DFT (PBEsol) gives an additional O atom in a-VN (begun with parallel moments, in one cell, at the most stable site, with nearby atoms V 1.92, V 1.95, V 2.00, V 2.08 Å away) (remark: a learned potential made the glass) a vibrational frequency of O in the fixed host (lowest of three modes) of 454 cm⁻¹, a vibrational frequency of O in the fixed host (middle of three modes) of 502 cm⁻¹ and a vibrational frequency of O in the fixed host (highest of three modes) of 590 cm⁻¹.
r2SCAN meta-GGA predicts that an extra O atom in amorphous Cu50Zr50 (in one cell, at the highest saddle of the easiest endless path, with nearby atoms Zr 2.11, Zr 2.13, Cu 2.17, Zr 2.28, Zr 2.38 Å away) (remark: a learned potential made the glass; no mode is imaginary here, as the unstable one also moves the host) has a vibrational frequency of O in the fixed host (lowest of three modes) of 134 cm⁻¹, a vibrational frequency of O in the fixed host (middle of three modes) of 239 cm⁻¹ and a vibrational frequency of O in the fixed host (highest of three modes) of 462 cm⁻¹.
rev-vdW-DF2 gives an adatom of oxygen on the (0001)-oriented ruthenium surface (adsorbate density 15.7 O nm⁻² (9/cell), lowest-energy position of the weakest-bound atom, remaining adsorbates on the surface) a vibrational frequency of O in the fixed host (lowest of three modes) of 499 cm⁻¹, a vibrational frequency of O in the fixed host (middle of three modes) of 503 cm⁻¹ and a vibrational frequency of O in the fixed host (highest of three modes) of 558 cm⁻¹.
rev-vdW-DF2 predicts that subsurface oxygen occupying an interstitial position in W(100) (O coverage of 1.2 atoms/nm², most favorable site 2.15 to 4.3 Å beneath the surface) has a vibrational frequency of O in the fixed host (lowest of three modes) of 310 cm⁻¹, a vibrational frequency of O in the fixed host (middle of three modes) of 334 cm⁻¹ and a vibrational frequency of O in the fixed host (highest of three modes) of 817 cm⁻¹.